DFT results

r²SCAN run on bixbyite scandium sesquioxide, Zr_Sc–F_O complex, charge 0, on the Sc site with 6 O at 2.08 to 2.16 Å finished: Bader charge of O (one atom 4.4 Å from the defect's centre) = -1.38 e, Bader charge of Sc (one atom 4.4 Å from the defect's centre) = 2.00 e, Bader charge of Sc (one atom 4.5 Å from the defect's centre) = 1.94 e, Bader charge of O (one atom 4.6 Å from the defect's centre) = -1.37 e
r²SCAN on r²SCAN+rVV10 geometries run on hydroxylated m-HfO2(001) slab with 7.6 bridge-bonded OH per nm² of surface, surface O atom (bonded to 2 Hf, and to O of the adsorbate; accepting an H bond from O; 0.2 Å below the adsorbate-free surface's top heavy atom) beside adsorbed atomic O, coverage 0.95 per nm² finished: Bader charge of O (ground state) = -0.75 e, Bader charge of O (with the core hole, counting its charge) = -0.43 e
r²SCAN run on hexagonal La2O3 [P-3m1], F on O's site next to Y on La's site, charge +1, on the O site with 6 La at 2.73 Å, atom: O with 1 Y at 2.20 Å and 3 La at 2.37 to 2.45 Å, 2.2 Å from the defect finished: Bader charge of O (ground state) = -1.38 e, change in the Bader charge of O (from the perfect crystal) = -0.02 e
r²SCAN run on α-aluminum(III) oxide, Y_Al–Ca_Al complex, charge -1 finished: Bader charge of O (mean over 3 atoms 2.9 Å from the defect's centre) = -1.63 e, Bader charge of O (one atom 3.3 Å from the defect's centre) = -1.61 e, Bader charge of O (one atom 3.5 Å from the defect's centre) = -1.63 e, Bader charge of O (one atom 3.7 Å from the defect's centre) = -1.62 e, Bader charge of O (one atom 4.0 Å from the defect's centre) = -1.63 e, Bader charge of Al (one atom 4.1 Å from the defect's centre) = 2.51 e